DFT results

SnSi7 [P-43m, no. 215], (001)-plane biaxial strain: -0.5%
functional: DFT-PBE
density: 2.974 g/cm³
mean distance to the nearest neighbour: 2.410 Å
shortest distance from Sn to its first shell of neighbours: 2.542 Å
longest distance from Sn to its first shell of neighbours: 2.542 Å
strain normal to the (001) plane: 0.384 %

BaTiO2S [P4/mmm, no. 123]
functional: DFT-r2SCAN
density: 5.120 g/cm³
mean distance to the nearest neighbour: 2.292 Å
lattice constant a: 4.104 Å
lattice constant c: 4.800 Å
mean distance from the Ba site to its 4 nearest neighbours: 2.902 Å

ZnSn2PbO4 [I4mm]
functional: DFT-PBE
density: 6.556 g/cm³
mean distance to the nearest neighbour: 2.182 Å
lattice constant a: 3.902 Å
lattice constant c: 19.10 Å
mean distance from the Pb site to its 2 nearest neighbours: 2.388 Å

Co7Sn4 [P-6m2, no. 187]
functional: DFT-PBE
density: 9.100 g/cm³
mean distance to the nearest neighbour: 2.496 Å
lattice constant a: 4.269 Å
lattice constant c: 10.26 Å
mean distance from the Co site to its first shell of neighbours: 2.712 Å

SnSrTi2O6 [Amm2, no. 38]
functional: DFT-PBE
density: 4.770 g/cm³
mean distance to the nearest neighbour: 1.976 Å
lattice constant a: 3.796 Å
lattice constant b: 7.594 Å
lattice constant c: 9.614 Å
mean distance from the Sn site to its 12 nearest neighbours: 2.915 Å

Cr2AlTaSe6 [R3]
functional: DFT-PBEsol
density: 6.668 g/cm³
mean distance to the nearest neighbour: 2.497 Å
lattice constant a: 6.367 Å
lattice constant c: 16.72 Å
mean distance from the Ta site to its 8 nearest neighbours: 2.640 Å

PdNiIn [P4/nmm, no. 129]
functional: DFT-PBEsol
density: 9.909 g/cm³
mean distance to the nearest neighbour: 2.650 Å
lattice constant a: 3.841 Å
lattice constant c: 6.359 Å
mean distance from the In site to its 9 nearest neighbours: 2.682 Å

Na2TlBC2 [P-6m2, no. 187]
functional: DFT-PBEsol
density: 5.166 g/cm³
lattice constant c: 8.819 Å

YBr [P-3m1]
functional: r²SCAN+D3(BJ)
density: 4.587 g/cm³
mean distance to the nearest neighbour: 2.907 Å
lattice constant a: 3.759 Å
lattice constant c: 9.987 Å
mean distance from the Br site to its 3 nearest neighbours: 2.907 Å

TaC [P63/mmc], started as NiAs type
functional: DFT-PBEsol
density: 13.91 g/cm³
mean distance to the nearest neighbour: 2.262 Å
lattice constant a: 3.104 Å
lattice constant c: 5.522 Å
shortest distance from Ta to another atom: 2.262 Å
experiment: TaC (cubic, Fm-3m): density = 14.4 g/cm³ (theoretical)

Pb2ZrNbO6 [Fm-3m, no. 225]
functional: DFT-PBE
density: 8.153 g/cm³
mean distance to the nearest neighbour: 2.212 Å
lattice constant a: 8.271 Å
mean distance from the Nb site to its 6 nearest neighbours: 2.023 Å

PbGe3S4 [Pm, no. 6]
functional: r²SCAN+rVV10
density: 5.197 g/cm³
mean distance to the nearest neighbour: 2.451 Å
lattice constant a: 4.396 Å
lattice constant b: 3.731 Å
lattice constant c: 10.78 Å
β of the conventional cell: 90.18 °

CaZnAsI [Pmm2, no. 25]
functional: DFT-PBE
density: 3.502 g/cm³
mean distance to the nearest neighbour: 2.683 Å
lattice constant a: 4.359 Å
lattice constant b: 4.930 Å
lattice constant c: 6.780 Å
mean distance from the Zn site to its 2 nearest neighbours: 2.390 Å

SnBr2 [P-3m1]
functional: rev-vdW-DF2
density: 4.532 g/cm³
mean distance to the nearest neighbour: 3.013 Å
lattice constant a: 4.322 Å
lattice constant c: 6.307 Å
mean distance from the Sn site to its 6 nearest neighbours: 3.013 Å
experiment: SnBr2 (Pnma): density = 4.92 g/cm³

cubic SrF2 [Fm-3m, no. 225], (110)-plane biaxial strain: -2%
functional: DFT-PBEsol
density: 4.450 g/cm³
mean distance to the nearest neighbour: 2.460 Å
shortest distance from F to its first shell of neighbours: 2.460 Å
longest distance from F to its first shell of neighbours: 2.498 Å
strain normal to the (110) plane: 1.763 %
experiment: unstrained SrF2 (Fm-3m): density = 4.24 g/cm³ (theoretical full density)

Rb2InGaSe4 [I-42m, no. 121]
functional: DFT-PBEsol
density: 4.877 g/cm³
mean distance to the nearest neighbour: 2.711 Å
lattice constant a: 8.213 Å
lattice constant c: 6.777 Å
mean distance from the Rb site to its 10 nearest neighbours: 3.489 Å

Sb4Te2Se [R-3m]
functional: DFT-PBEsol
density: 6.557 g/cm³
mean distance to the nearest neighbour: 2.969 Å
lattice constant a: 4.242 Å
lattice constant c: 40.04 Å
mean distance from the Sb site to its first shell of neighbours: 2.966 Å

SiC [R-3m, no. 166]
functional: DFT-PBE
density: 3.002 g/cm³
mean distance to the nearest neighbour: 1.762 Å
lattice constant a: 3.097 Å
lattice constant c: 16.02 Å
mean distance from the C site to its 4 nearest neighbours: 1.836 Å
experiment: SiC (α (6H), P63mc): density = 3.2 g/cm³

La2FeAlO6 [I4/m, no. 87], (110)-plane biaxial strain: -3%
functional: DFT-PBE
remark: doubtful: the cells may be in different spin or electronic states, so their differences needn't come from the stated change
density: 6.945 g/cm³
mean distance to the nearest neighbour: 2.008 Å
shortest distance from Fe to its first shell of neighbours: 1.897 Å
longest distance from Fe to its first shell of neighbours: 1.982 Å
strain normal to the (110) plane: 1.491 %

InAlN2 [P3m1, no. 156]
functional: DFT-PBEsol
density: 5.463 g/cm³
mean distance to the nearest neighbour: 1.953 Å
lattice constant a: 3.307 Å
lattice constant c: 5.449 Å
mean distance from the N site to its 4 nearest neighbours: 2.036 Å

GeSi7 [P-43m, no. 215], (001)-plane biaxial strain: -0.75%
functional: DFT-PBEsol
density: 2.775 g/cm³
mean distance to the nearest neighbour: 2.352 Å
shortest distance from Ge to its first shell of neighbours: 2.381 Å
longest distance from Ge to its first shell of neighbours: 2.381 Å
strain normal to the (001) plane: 0.600 %

cubic LaAlO3, (001)-plane biaxial strain: +1.6%
functional: DFT-PBEsol
density: 6.488 g/cm³
mean distance to the nearest neighbour: 2.047 Å
shortest distance from O to its first shell of neighbours: 1.865 Å
longest distance from O to its first shell of neighbours: 1.916 Å
strain normal to the (001) plane: -1.111 %
experiment: unstrained LaAlO3 (perovskite, R-3c): density = 6.532 g/cm³ (from unit-cell volume)

ZrTiSiN [R3m, no. 160]
functional: DFT (LDA)
density: 5.577 g/cm³
mean distance to the nearest neighbour: 2.255 Å
lattice constant a: 3.071 Å
lattice constant c: 19.81 Å
mean distance from the Ti site to its 3 nearest neighbours: 2.056 Å

Pb2CGe [R3m, no. 160]
functional: DFT-PBEsol
density: 8.426 g/cm³
mean distance to the nearest neighbour: 2.408 Å
lattice constant a: 4.040 Å
lattice constant c: 20.87 Å
mean distance from the Pb site to its first shell of neighbours: 2.385 Å